DFT results

| formula | system | theory | remark | result |
|---|---|---|---|---|
| clean (110) facet of Mo | reaction C2H3O* → CH3* + CO* at a full inhibitor layer of acetic acid (bound by AcOH → C2H3O* + O* + ½ H2; 3.9 per nm²), supercell area of 1.54 nm² | rev-vdW-DF2//r²SCAN+rVV10 | r2SCAN+rVV10 missed its lab check on layers' densities and losses; the products may lie far above their lowest places | reaction energy before product desorption 1.02 eV |
| (111)-oriented iridium with a clean surface | etch step Cl2(g) → Cl (on 1 Ir) + Cl (on 3 Ir) (Cl2 breaking its Cl-Cl bond), cell area 1.02 nm² | rev-vdW-DF2//r²SCAN+rVV10 | not checked against measurements | ΔE$_{rxn}$ (separated reactants → product) -3.18 eV |
| N(CH$_{3}$)$_{2}$* + N$_{2}$H$_{4}$* → HN(CH$_{3}$)$_{2}$* + NH$_{2}$NH* on W(110) | - | r²SCAN+rVV10//rev-vdW-DF2 | not checked against measurements | Δ$_{r}$E for separately adsorbed species -0.62 eV |
| reaction Ru(Me-amd)(CO)* → Ru(CO)* + Me-amd* on Ru(10-11) | Me-amd: N,N'-dimethylacetamidinate | rev-vdW-DF2 | this method puts whole depositions too far uphill; close to its periodic image, so may depend on the cell's size | Δ$_{r}$E for separately adsorbed species -0.22 eV |
| amorphous Si$_{3}$N$_{4}$ film surface with NH$_{2}$ and NH site densities of 4.3 and 4.3 nm⁻², respectively | reaction N-H* + TiBr4 → N-TiBr3* + HBr, supercell area of 1.16 nm² | ωB97M-V//r²SCAN+rVV10 | not checked against measurements; its edge-sharing tetrahedra may be unusually reactive; one patch of a glass that a learned potential made; the adsorbed by-product has given its proton to another atom; the slab has a lower form | reaction energy with the products still adsorbed, referenced to the separated reactants -1.18 eV; gaseous product desorption energy 0.65 eV |
| amorphous SiO$_{2}$ with 4.1 OH/nm² | reaction [C4H11O2Si]* + Ru(tmm)(CO)3 → [C4H11O2Si]Ru(tmm)(CO)2* + CO (Ru(tmm)(CO)3 = tricarbonyl(trimethylenemethane)ruthenium) at a full inhibitor layer of butyltrihydroxysilane (bound by Si(nBu)(OH)3 + H* → SiC4H11O2* + H2O; 2.8 per nm²), supercell area of 1.45 nm² | optB88-vdW//r²SCAN+rVV10 | not checked against measurements; one patch of a glass that a learned potential made; the slab has a lower form | reaction energy with the products still adsorbed, referenced to the separated reactants 0.37 eV |
| Si(111), with one H on each top Si atom | etch step (*Si)SiH2F → *SiH + SiHF(g) (SiHF leaving), 1.15 nm² cell | ωB97M-V//r²SCAN+rVV10 with a CCSD(T) cluster correction | r2SCAN+rVV10 missed its lab check on desorption | overall reaction energy to the desorbed products 2.32 eV |
| reaction Mo((CH3)3CN)(N(CH3)2)2* → Mo((CH3)3CN)(N(CH3)2)* + N(CH3)2* on Si-terminated tetragonal MoSi2(112) | - | RPBE//rev-vdW-DF2 | this method puts whole depositions too far uphill | Δ$_{r}$E for separately adsorbed species -0.87 eV |
| the reaction cyclo[C(CH2CH3)(SiCl2)CHCHCHCH]* → cyclo[C(CH2CH3)(SiCl)CHCHCHCH]* + Cl* on Ni/Si-terminated NiSi(111) | - | rev-vdW-DF2 | not checked against measurements; the surface itself rearranges | Δ$_{r}$E for separately adsorbed species -0.57 eV |